| Crystal | Symmetry | Case | Method | Remark | Result |
|---|---|---|---|---|---|
| V$_{2}$AlC (vanadium aluminum carbide) | P6$_{3}$/mmc, hexagonal | B$_{i}$ migration, along the fastest axis, parallel to the (001) plane, B$_{2}$H$_{6}$ and H$_{2}$ partial pressures of 1 bar each, dilute-solution approximation, compound formation neglected | RPBE + harmonic transition-state theory on rescaled r2SCAN geometries and vibrations | not checked against measurements | log10 P (permeability in atoms/m/s, T = 100 °C) -5.3; log10 P (permeability in atoms/m/s, T = 400 °C) 9.2; log10 P (permeability in atoms/m/s, T = 800 °C) 16.1 |
| Si$_{2}$CN$_{4}$ (silicon carbodiimide nitride) | Aea2, orthorhombic | point defect Pd$_{C}$ | HSE | less sure for a partly filled d or f shell; the host's gap may be too narrow | (0/+1) CTL above the VBM 1.17 eV; (0/+1) CTL below the CBM 4.61 eV; (-1/0) CTL above the VBM 2.85 eV; (-1/0) CTL below the CBM 2.94 eV; (-2/-1) CTL above the VBM 3.36 eV; (-2/-1) CTL below the CBM 2.42 eV |
| fluorine substituting for oxygen in amorphous indium gallium zinc oxide (In:Ga:Zn = 1:3:6) | - | O site originally coordinated by Ga (1.93 Å) and three Zn (1.96, 1.99 and 2.05 Å) | HISS | a learned potential made the glass; not checked against measurements; one site in one model; includes a lasting rearrangement of the glass | Fermi level, counted upwards from the conduction band minimum, at which the ion takes two electrons and parts into a neutral O vacancy and a distant ion (charge +1) 0.30 eV |
| TiSi (titanium monosilicide) | Pnma, orthorhombic | point defect Au$_{Si}$, element-rich limits at μ$_{i}$ = μ$_{i}$(pure element) or where a vacancy formation energy reaches zero, other compounds neglected | optB86b-vdW on r2SCAN geometries | not checked against measurements | solution energy of Au under Ti-rich conditions, relative to bulk Au -0.05 eV; solution energy of Au under Si-rich conditions, relative to bulk Au 1.50 eV |
| WSi$_{2}$(112) surface reaction WCl$_{6}$* → WCl$_{5}$* + Cl* (tetragonal structure, Si-terminated slab, 6.4 at./nm² of preadsorbed Cl) | - | supercell area of 1.24 nm² | harmonic transition-state theory on optB88-vdW//rev-vdW-DF2 | the same calculation in rev-vdW-DF2 missed its lab check on clean surfaces' barriers; the surface itself rearranges; it may split as it lands; a ligand has nearly left the adsorbed molecule; the layer has a lower arrangement that the search missed; the barrier may be too high, as the path starts above the reactants' lowest state; the layer rearranges into a higher form than its reference, and a lower one may exist; may include a further rebuilding of the surface; may be too fast, as any rise to the separated fragments isn't counted | log10 of the forward rate constant in s⁻¹ at 200 °C 8.2; log10 of the forward rate constant in s⁻¹ at 300 °C 8.9; log10 of the forward rate constant in s⁻¹ at 400 °C 9.4 |
| Si-substituted InAlP$_{2}$ (P-4m2, 6.25% of In atoms replaced, dopant density 6.8×10²⁰ cm⁻³) | - | periodically doped ordered alloy, neutral impurities, r2SCAN cell parameters from before doping, excluding SOC | HSE06 on r2SCAN geometries | not checked against measurements | valence-band shift ΔE$_{v}$ relative to the undoped crystal, aligned at the host cores -0.050 eV; Bloch character retained by the valence band edge 95 %; Si contribution to the valence band maximum 0.3 %; CBM shift upon doping, with host-core alignment -0.096 eV; spectral weight P$_{Km}$(k) of the conduction band edge state 94 %; silicon character of the conduction band edge 4.2 % |
| w-aluminum nitride | - | Ca$_{Al}$-Ca$_{Al}$ complex, charge 0, spin 1, about C1 symmetry, nucleus: Al with 4 N at 1.85 to 1.90 Å, 3.45 Å from the atom with the most spin | HSE | the isotropic part lacks core polarization | ²⁷Al isotropic hyperfine coupling constant -15.1 MHz; ²⁷Al dipolar hyperfine coupling b (A$_{∥}$ = a$_{iso}$ + 2b) 0.36 MHz |
| alpha-quartz silica | - | point defect Ag$_{Si}$, M$_{tot}$ = 1 μ_B at q = -2, M$_{tot}$ = 0 μ_B at q = -3, metastable state at q = -2 | HSE06 + one-dimensional multiphonon theory | an unsure charge correction; one vibration describes it poorly; the repulsion is overstated; such values missed their lab check badly, and real capture can be far faster | direct MPE electron capture cross section at 300 K (initial charge -2) 6.6e-24 cm²; direct MPE electron capture cross section at 450 K (initial charge -2) 9.6e-23 cm²; C$_{n}$ (300 K, direct multiphonon capture, defect charge q = -2 before capture) 1.1e-16 cm³/s; thermal activation energy of σ$_{n}$ near 300 K, electron capture at q = -2 0.18 eV |
| monoclinic hafnium oxide | P2$_{1}$/c, monoclinic | Y$_{Hf}$-W$_{Hf}$ complex, charge -1, spin 1, about C1 symmetry, nucleus: Hf with 7 O at 2.04 to 2.23 Å, 3.4 Å from the atom with the most spin | PBEsol on HSE06 geometries | hardly checked against measurements for such a metal; the isotropic part lacks core polarization | isotropic hyperfine coupling constant of ¹⁷⁷Hf 6.39 MHz; dipolar ¹⁷⁷Hf hyperfine coupling constant T (A∥ = a$_{iso}$ + 2T) 0.17 MHz |
| MgZnO2 | Pmc21 | C on O's site, an ordered alloy, on the 2a site with 2 Mg + 2 Zn neighbours at a mean 1.98 Å | DD-RSH-CAM | a charge may not be stable; the host's gap may be too wide | (+3/+4) CTL above the VBM 2.96 eV; (+3/+4) CTL below the CBM 2.77 eV; (+2/+3) CTL above the VBM 3.17 eV; (+2/+3) CTL below the CBM 2.56 eV |
| amorphous LaAlO3 | - | one Kr atom, at one cell's lowest site, centred 2.18 Å from the nearest atom of the undisturbed glass, closest contact Kr to O 2.83 Å | r2SCAN on r2SCAN+rVV10 geometries | not checked against measurements; a learned potential made the glass; bonds of the glass change; the energy may include a settling of the glass | solution energy E$_{sol}$ (gas-phase reference, negative = bound) 1.98 eV |
| O vacancy with added F near the interface of SiO2 on the polar faces of 4H-SiC (model 3) | - | 0.8 Å deep in amorphous SiO$_{2}$ measured from interface 1, SiO$_{2}$ on the (0001) Si face of 4H-SiC | TASK | one site in one model; shallow levels aren't counted; the passivant doesn't stay bonded at the defect; its depth differs with its charge | favored charge state with the Fermi energy at the 4H-SiC VBM 1 e; stable charge state at the CBM of 4H-SiC -1 e |
| interstitial Si near the interface of Si4O5N2 on Si(001) | - | 0.3 Å into the amorphous Si4O5N2 from interface 1, bonded to 1 N + 3 Si at charge +2, bonded to 1 O + 2 Si at charge -2 | HSE | one site in one model; one charge is only metastable; includes a wider rearrangement of the stack; the defect moves or rebonds away from this site; a charge may be bound only by the small cell; this method missed its lab check; includes rebonding | defect level for the vertical transition from charge -2 to -1, measured from the silicon valence band edge 1.04 eV; lattice relaxation energy following the vertical -2 → -1 transition 0.59 eV; configuration coordinate displacement ΔQ for the -1/-2 transition 16.0 amu^½ Å |
| 2H-WSe2 | P63/mmc | O on Se's site next to interstitial H, 2H polytype, at the measured lattice, charge 0, C3v symmetry | GGA-PBEsol | - | bond length r(O–H) at the defect centre (72-site cell, one-point Brillouin-zone sampling) 1.009 angstrom |
| F$_{2}$ on the bare (110) surface of rutile TiO$_{2}$ | - | coverage 0.87 per nm², reacted: split into 2 × F (on Ti), 1 F-F bond opened | rev-vdW-DF2//r2SCAN+rVV10 | not checked against measurements; depends on the slab's thickness; other products may be lower | adsorption energy with surface reaction, referenced to the gas-phase molecule (exothermic negative) -3.19 eV |
| (110) surface of molybdenum with a 2×1 superstructure of oxygen in threefold hollows at half-monolayer coverage | - | O atom (in C3H7O; bonded to C, and to 3 Mo of the surface) of reacted Ti(OiPr)4 (split into C9H21O3Ti (on Mo and O) and C3H7O (on Mo)), 0.55 nm⁻² coverage | PBEsol ΔSCF on r2SCAN+rVV10 geometries | its lab check passed, but had no case like this; other products may be lower | E$_{B}$(O 1s) (E$_{F}$ = 0, calibrated to one experimental line) 532.04 eV |
| C | Fd-3m | O on C's site next to S on C's site, charge +2, atom: S with 3 C at 1.68 Å and 1 O at 2.17 Å, part of the defect | r2SCAN ΔSCF | such values missed their lab check, which had only other elements; one k-point can split like atoms by about 0.3 eV | ΔE$_{B}$(S 2p) relative to S_C (q = +2) -2.75 eV; S 2p initial-state CLS vs. S_C (q = +2) -3.07 eV; S 2p XPS shift due to final-state effects (referenced to sulfur substituting for carbon in the +2 charge state) 0.32 eV |
| AlFI$_{2}$(ads) → AlI$_{2}$(ads) + F(ads) on Al-terminated NiAl(100) | - | - | r2SCAN+rVV10//rev-vdW-DF2 | the same calculation in rev-vdW-DF2 missed its lab check | reaction barrier measured from the adsorbed reactant 0.49 eV; apparent activation barrier, referenced to the gas-phase reactant -2.67 eV |
| Sn atom dissolved interstitially in amorphous In$_{2}$O$_{3}$ | - | charge q = +4, E$_{F}$ − E$_{VBM}$ = E$_{g}$/2, mean of the per-cell minimum-energy sites | r²SCAN | not checked against measurements; a learned potential made the glass | solution energy with bulk tin as the reference state -4.22 eV; solution energy relative to a free tin atom -7.35 eV |
| 4H-SiC | P63mc | Be on Si's site next to Sc on Si's site, 4H polytype, charge -2, spin 1/2, on the hexagonal site of Si and the quasi-cubic site of Si, about Cs symmetry, nucleus: Si with 4 C at 1.83 to 1.90 Å, 1.83 Å from the atom with the most spin, mean of 2 alike | DD-PBE0 on HSE06 geometries | the isotropic part lacks core polarization | Si-29 contact hyperfine constant 27.5 MHz; anisotropic HF interaction constant b for ²⁹Si (defined by A∥ = a + 2b) 0.35 MHz |
| amorphous-phase HfSiO$_{4}$ | - | reaction Hf-O + H2S → Hf-SH + H-O of one molecule with one Hf-O bond, single typical site: bond length 2.02 Å, Hf under attack with 6 O neighbors, departing O with 3 Hf neighbors and angles to the bond of 113° and 147° | r2SCAN on r2SCAN+rVV10 geometries | the same calculation in r2SCAN+rVV10 missed its lab check on reaction energies; a learned potential made the glass; other bonds change too; the search is unsure in glasses with a metal; the attacked bond doesn't fully break; includes a lasting rearrangement of the glass | ΔE$_{r}$ with respect to the isolated gas molecule and the empty glass host (exothermic if < 0) 1.08 eV |
| wurtzite ZnO | P63mc | Li on Zn's site next to Li on Zn's site, charge -1, spin 1/2, about C1 symmetry, nucleus: O with 2 Zn at 1.98 to 1.99 Å and 1 Li at 2.04 Å, with the most spin | HSE | - | ¹⁷O HFC principal value A$_{ii}$ (lowest in magnitude) 79.2 MHz; ¹⁷O HFC principal value A$_{ii}$ (second largest in magnitude) 81.1 MHz; oxygen-17 hyperfine interaction tensor eigenvalue farthest from zero -300 MHz; core spin-polarisation contribution to A$_{iso}$(¹⁷O) 109 MHz |
| amorphous Ga-Zn oxide (Ga:Zn = 1:1) | - | O atom (bonded to 1 Ga and 3 Zn; 2.49 Å from the defect) at an O vacancy holding one H (charge -1; as H on metal; the missing O was bonded to 2 Ga and 2 Zn; nearest metals Ga at 1.1 Å, Ga at 1.7 Å, Zn at 2.3 Å, Zn at 2.4 Å and Zn at 3.5 Å) | r²SCAN | not checked against measurements; a learned potential made the glass; metals trap two of the electrons; without the cell's charged background, about 0.2 eV higher per unit of positive charge; with the core hole its sign may differ | initial-state O 1s core-level binding energy shift relative to the O average in the defect-free film 0.11 eV; initial-state ΔBE(O 1s) vs. the same atom without the defect -0.02 eV |
| CH3NH2 adsorbed on Al/Cu-terminated θ-CuAl2(101) | - | - | optB88-vdW//rev-vdW-DF2 | the same calculation in rev-vdW-DF2 missed its lab check on binding energies | harmonic Gibbs free energy of adsorption at 10 Pa and 200 °C 0.17 eV; harmonic Gibbs free energy of adsorption at 10 Pa and 300 °C 0.41 eV; harmonic Gibbs free energy of adsorption at 10 Pa and 400 °C 0.64 eV |
| clean Si(100)-p(2×2) surface with asymmetric dimers | - | surface Si atom (bonded to 3 Si, and to N of the adsorbate; 0.3 Å below the adsorbate-free surface's top heavy atom; one of 2 alike) beside intact adsorbed Ta(NtBu)(NEt2)3, 0.42 nm⁻² coverage | HSE06 ΔSCF on r2SCAN+rVV10 geometries | its lab check passed, but had no case like this; at best metastable, as a reacted form is lower | E$_{B}$(Si 2p3/2) (adsorbate-free surface E$_{vac}$ = 0, calibrated to one experimental line) 104.73 eV; Si 2p3/2 CLS relative to the substrate component 0.44 eV |
| gaseous WF6(PMe3) | - | name: hexafluoro(trimethylphosphine)tungsten | G0W0@ωB97X-D3(BJ)//ωB97X-D3(BJ) | not checked against measurements | E$_{B}$ of occupied level 13 (numbered from the HOMO, degenerate levels grouped) 15.5 eV; E$_{B}$ of occupied level 14 (numbered from the HOMO, degenerate levels grouped) 16.0 eV; E$_{B}$ of occupied level 15 (numbered from the HOMO, degenerate levels grouped) 16.2 eV; E$_{B}$ of occupied level 16 (numbered from the HOMO, degenerate levels grouped) 16.9 eV; E$_{B}$ of occupied level 17 (numbered from the HOMO, degenerate levels grouped) 17.0 eV; E$_{B}$ of occupied level 18 (numbered from the HOMO, degenerate levels grouped) 17.2 eV |
| reaction Ru(cymene)(tmm)* → Ru(cymene)* + tmm* on Ru(0001) precovered with 7.5 CO per nm² | - | 1.59 nm² cell, cymene: p-cymene, tmm: trimethylenemethane | harmonic transition-state theory on RPBE//rev-vdW-DF2 | the path may rise further; any barrier to entering the layer is left out; only an estimate, as no saddle converged; may be too fast, as any rise to the separated fragments isn't counted | base-10 logarithm of the reaction probability per incident gas molecule at 300 °C, if not blocked by the layer -35.3 |
| amorphous In-Ga-Zn-O (In:Ga:Zn = 1:4:1) | - | O atom (bonded to 2 In, 1 Ga and 1 Zn; 3.21 Å from the defect) at an O vacancy holding one H (charge +1; as H on metal; the missing O was bonded to 2 Ga and 1 Zn; nearest metals Zn at 1.6 Å, Ga at 1.7 Å, Ga at 3.1 Å, Ga at 3.1 Å and Ga at 3.3 Å) | HSE06 on r2SCAN geometries | such values missed their lab check; a learned potential made the glass | ¹⁷O quadrupolar coupling constant C_Q 1.86 MHz |
| substitutional Ti on the Co sublattice at the Σ5 (310)/[001] STGB in fluorite CoSi$_{2}$ | - | areal solute density 1/0.89 nm⁻² | r²SCAN | not checked against measurements; a lower, rearranged form isn't counted; the solute relaxes over 1 Å off that site | segregation energy from its most stable form, off the lattice sites beside an empty Co site, in bulk CoSi2 (negative if bound) (most stable site) -1.92 eV |
| unsupported ($\bar{1}$11) nanosheet comprising 6 cationic layers of m-HfO$_{2}$ (P21/c) | - | each face with 2 H$_{2}$O taken up, 2 La-for-Hf substitution plus 1 O vacancy per 44 Å² cell, subsurface dopants in the second cation layer | r2SCAN+rVV10 | not checked against measurements | energy of solution of lanthanum from hexagonal La$_{2}$O$_{3}$, forming monoclinic HfO$_{2}$ 0.919 eV per La |
| amorphous In-Ga-Zn oxide (In:Ga:Zn = 1:3:2) | - | Ga atom (bonded to 4 O at 1.83 to 2.02 Å), defect-free, quenched sample 8 | r²SCAN | such values missed their lab check; a learned potential made the glass | C_Q(⁷¹Ga) -22.3 MHz; EFG asymmetry parameter η 0.47 |
| InGaZnO$_{4}$ (IGZO) | P2/m, monoclinic | point defect Os$_{Ga}$, ordered Ga/Zn rows, net charge 0, S = 3/2 spin state, roughly Cs-symmetric | HSE | - | combined contribution of all gallium atoms to the net spin magnetisation 0.03 electrons; combined contribution of all indium atoms to the net spin magnetisation 0.01 electrons; combined contribution of all oxygen atoms to the net spin magnetisation 0.68 electrons; combined contribution of all osmium atoms to the net spin magnetisation 2.20 electrons; combined contribution of all zinc atoms to the net spin magnetisation 0.07 electrons |